Q: What does PBEsol give for wurtzite Al0.75Sc0.25N with Ga on 16.7% of the cation sites ((0001) film at -1% biaxial strain, one quasi-random Al28Sc12Ga8N48 cell) (remark: the same calculation in r2SCAN+rVV10 missed its lab check)?
A: The optical permittivity perpendicular to c is 5.38 and the optical permittivity along c is 5.63.

Q: What does LDA give for wurtzite Ga0.75Sc0.25N with La on 4.17% of the cation sites (stress-free, one quasi-random Ga34Sc12La2N48 cell) (remark: the same calculation in r2SCAN+rVV10 missed its lab check)?
A: The optical permittivity perpendicular to c is 6.31 and the optical permittivity along c is 6.42.

Q: What does r2SCAN give for wurtzite AlN with Y on 8.33% of the cation sites ((0001) film at +3% biaxial strain, one quasi-random Al44Y4N48 cell) (remark: the same calculation in r2SCAN+rVV10 missed its lab check)?
A: The optical permittivity perpendicular to c is 4.52 and the optical permittivity along c is 4.65.

Task: estimate the PBEsol result for wurtzite AlN with Be on 25% of the cation sites and Sn on 25% of the cation sites (stress-free, one quasi-random Al24Be12Sn12N48 cell) (remark: the same calculation in r2SCAN+rVV10 missed its lab check).
Answer: optical permittivity perpendicular to c 5.66 and optical permittivity along c 5.90

Task: estimate the LDA result for w-GaN:B with B at 4.17% of cation sites ((0001) film, εxx = εyy = +2%, single SQS cell (Ga46B2N48)) (remark: the same calculation in r2SCAN+rVV10 missed its lab check).
Answer: optical permittivity perpendicular to c 5.84 and optical permittivity along c 5.85

Task: estimate the HSE06 result for wurtzite ZnO alloyed with Li and Sc at 8.33% and 8.33% of the cation sites, respectively (zero stress, one Zn40Li4Sc4O48 special quasirandom structure (SQS)) (remark: the same calculation in r2SCAN+rVV10 missed its lab check).
Answer: optical permittivity perpendicular to c 3.60 and optical permittivity along c 3.66

Q: What does LDA give for w-ZnO:Be with Be at 25% of cation sites ((0001) film, εxx = εyy = +3%, single SQS cell (Zn36Be12O48)) (remark: the same calculation in r2SCAN+rVV10 missed its lab check)?
A: The optical permittivity perpendicular to c is 4.27 and the optical permittivity along c is 4.31.

Task: estimate the r2SCAN+rVV10 result for w-Al0.75Sc0.25N:Gd with Gd at 2.08% of cation sites (zero stress, one Al35Sc12GdN48 special quasirandom structure (SQS)) (remark: this method missed its lab check).
Answer: optical permittivity perpendicular to c 4.88 and optical permittivity along c 5.07